film of zirconium digermanide on gallium phosphide (001) | DFT (r2SCAN) | interface energy per unit area 0.349 J m⁻²
film of zirconium nitride on cadmium telluride (001) | DFT (r2SCAN) | interface energy per unit area 1.04 J m⁻²
film of tin on CdZnTe₂(001) | DFT (r2SCAN) | interface energy per unit area 0.403 J m⁻²
film of titanium on Ga₂AsSb(001) | DFT (r2SCAN) | interface energy per unit area -0.770 J m⁻²
K on ZnTe(110) | DFT (r2SCAN) | interface energy per unit area -2.11 J m⁻²
film of pentatitanium trisilicide on aluminum phosphide (001) | DFT (r2SCAN) | interface energy per unit area 0.769 J m⁻²
film of yttrium arsenide on gallium arsenide (110) | DFT (r2SCAN) | interface energy per unit area 0.615 J m⁻²
film of Ru₂Si on gallium arsenide (110) | DFT (r2SCAN) | interface energy per unit area 0.524 J m⁻²
film of hafnium monosilicide on cadmium telluride (110) | DFT (r2SCAN) | interface energy per unit area 0.752 J m⁻²
film of palladium monogermanide on AlGaAs₂(001) | DFT (r2SCAN) | interface energy per unit area 0.903 J m⁻²
film of lead on zinc selenide (110) | DFT (r2SCAN) | interface energy per unit area 0.301 J m⁻²
film of titanium on zinc telluride (110) | DFT (r2SCAN) | interface energy per unit area -0.00463 J m⁻²
film of titanium disilicide on aluminum antimonide (110) | DFT (r2SCAN) | interface energy per unit area 1.43 J m⁻²
film of cobalt disilicide on silicon(110), with interfacial S | DFT (r2SCAN) | interface energy per unit area 1.01 J m⁻²
film of ruthenium dioxide on cadmium sulfide (0001) | DFT (r2SCAN) | interface energy per unit area 0.381 J m⁻²
Cd on CdTe(110) | DFT (r2SCAN) | interface energy per unit area 0.536 J m⁻²